compound & space group & system & theory & remark & result \\
\hline
Mg₃ZnBi₂Sb₂N₈ & P1, triclinic & - & DFT (r2SCAN) & doubtful & harmonic mean of the directional hole effective masses 0.947 m0 \\
palladium platinum antimonide PdPtSb₂ & P3̄m1, trigonal & (101̄0) face, thickness t = 7.1 Å & r2SCAN+SOC & doubtful: it includes the strain energy of another functional's geometry & surface energy per unit area 0.73 J/m^2 \\
Zr2TiCN2 & P3m1 & Hf substituting for Zr (next to 3 C and 3 N), 1 in 8 & TM & - & near-Fermi-level density of states (DOS, window half-width ≈ 0.4 eV) 0.328 states/eV per atom \\
nickel boride Ni₂B & I4/mcm, tetragonal & Cd substitutional on Ni (CdNi), on 1 of 16 sublattice sites & hybrid DFT (HSE06) & - & substitutional energy 1.83 eV \\
tungsten titanium vanadium carbide WTi₂VC₄ & R3̄m, rhombohedral & Fe substitutional on W (Fe_W), on 1 of 4 sublattice sites & DFT (PBEsol) & - & near-Fermi-level density of states (DOS, window half-width ≈ 0.4 eV) 0.379 states/eV per atom \\
cobalt platinum fluoride CoPtF₆ & P3̄1c, trigonal & neutral Co-site vacancy (VCo), simulation box of 48 atoms & DFT (PBEsol) & doubtful & calculated widest band gap in the vicinity of the Fermi level 0.360 eV \\
Fe-Pt-Ni compound FePt₂Ni & P4/mmm, tetragonal & Al substitutional on Ni (AlNi), on 1 of 8 sublattice sites & DFT (PBEsol) & - & near-Fermi-level density of states (DOS, window half-width ≈ 0.4 eV) 0.948 states/eV per atom; electron spin polarization in an energy window around EF -56.11 %; net spin magnetisation per cell 36.09 μB; max. atomic spin moment ms 3.178 μB \\
Zr-Ta-Ru compound ZrTa₅Ru₆ & P2/m, monoclinic & (001) face, thickness t = 20.4 Å & HISS & - & near-Fermi-level density of states (DOS, window half-width ≈ 0.2 eV) 0.448 states/eV per atom \\
Zr-Pb compound Zr₅Pb₃ & P6₃/mcm, hexagonal & Sc substitutional on Zr (ScZr) (8-fold site), on 1 of 20 sublattice sites & DFT (r2SCAN) & - & a 8.614 Å; cell length c 5.876 Å; mean dopant–neighbour distance over the 8 closest atoms 3.002 Å; ΔV_atom/V_atom -0.101 % \\
cadmium mercury zinc sulfide Cd₃HgZn₄S₈ & Pm, monoclinic & Li substitutional on Zn (LiZn) (site 1 of 4), on 1 of 8 sublattice sites & DFT (r2SCAN) & - & calculated widest band gap in the vicinity of the Fermi level 1.668 eV; calculated ε(lowest unoccupied) − ε(highest occupied) 0.000 eV \\
Ge₃SiC & C2/m, monoclinic & B substitutional on C (BC), on 1 of 6 sublattice sites & hybrid DFT (HSE06) & - & substitutional energy -1.44 eV \\
titanium niobium molybdenum carbide Ti₄NbMo₃C₄ & R3m, rhombohedral & neutral Nb on the Ti site (NbTi) (site 2 of 2), simulation box of 24 atoms & DFT (r2SCAN) & - & near-Fermi-level density of states (DOS, window half-width ≈ 0.4 eV) 0.711 states/eV per atom \\